(SF3)(BF4) (No. 195), element: S by BSE on r2SCAN → depth of the S K edge's first peak under the conduction band by the Bethe-Salpeter equation 7.8 eV, linear dichroism of the S K edge 0.00 Mb